{"compound": "sapphire (alumina)", "system": "defect pair of Cl replacing O and Hf replacing Al, charge +1, spin 1/2, about C1 symmetry, nucleus: Al with 6 O at 1.84 to 2.00 Å, 3.48 Å from the atom with the most spin", "method": "DFT-HSE06", "remark": "the isotropic part lacks core polarization", "principal ²⁷Al hyperfine coupling of smallest magnitude [MHz]": 23.8, "²⁷Al principal hyperfine constant Aii (middle in magnitude) [MHz]": 24.2, "largest-magnitude principal value of the ²⁷Al hyperfine tensor [MHz]": 28.5}
{"compound": "solution-phase reaction H3PO4 + Ge(OH)(GeH3)2(OGeH3) → P(O)(OH)2(OGe(OH)(GeH3)2) + GeH3(OH) (solvent: water)", "system": "1 M undissociated species in pure water, implicit solvent only", "method": "r2SCAN-D4/SMD//B3LYP-D4", "remark": "checked against only a few measurements", "Gibbs free energy change for the reaction at 25 °C [kJ/mol]": -16.5}